First-principles data

1. CuYMg [P$\bar{6}$2m], Lu on the Y site, x_Lu = 16.7%: optB88-vdW mean density of states in a window of roughly ±0.4 eV centred on E$_F$ 0.802 states/eV per atom
2. MnCrV$_2$ [P4/mmm]: r2SCAN+rVV10 mean density of states in a window of roughly ±0.4 eV centred on E$_F$ 0.602 states/eV per atom
3. Pt$_{14}$MoNb [P4/mmm]: vdW-DF3-opt1 mean density of states in a window of roughly ±0.4 eV centred on E$_F$ 0.928 states/eV per atom
4. HfZrS3Te [P-3m1], neutral S vacancy (site 2 of 3), 36-atom cell: rVV10 mean density of states in a window of roughly ±0.4 eV centred on E$_F$ 0.411 states/eV per atom
5. BiCuAuIn [P3m1], neutral C in an interstitial position, 36 atoms per supercell: HSE06 mean density of states in a window of roughly ±0.4 eV centred on E$_F$ 0.310 states/eV per atom
6. Hf$_3$S$_3$Se$_2$Te [P3m1]: rMS-RPBEl (remark: doubtful) mean density of states in a window of roughly ±0.4 eV centred on E$_F$ 0.170 states/eV per atom
7. Sc$_8$C$_3$Se$_3$O [R$\bar{3}$m], B on the C site, substituted fraction x = 1/6: HSE06 mean density of states in a window of roughly ±0.4 eV centred on E$_F$ 0.261 states/eV per atom
8. CuAu$_3$La$_2$ [Pmm2], Pt on the Au site (next to 3 Au), substituted fraction x = 1/12: r2SCAN mean density of states in a window of roughly ±0.4 eV centred on E$_F$ 0.658 states/eV per atom